{"compound": "TiN(100) (clean surface)", "system": "reaction SiMe2(C2H4CF3)(NMe2) → C7H15F3NSi* + H* (by C-H scission, on the surface's metal atoms; SiMe2(C2H4CF3)(NMe2) = (dimethylamino)dimethyl(3,3,3-trifluoropropyl)silane), supercell area 1.16 nm², p_gas = 10 Pa", "method": "transition-state theory on rev-vdW-DF2//r²SCAN+rVV10", "remark": "this method missed its lab check on sticking probabilities", "Arrhenius parameter Ea for the rate constant from the adsorbed state at 250 °C [eV]": 1.37, "base-10 logarithm of the unimolecular rate constant from the adsorbed state in s⁻¹ at 250 °C": -1.0, "log10(k_rev/s⁻¹) at 250 °C": 2.6, "lg of the reactive collision probability at the surface at 250 °C": -11.5}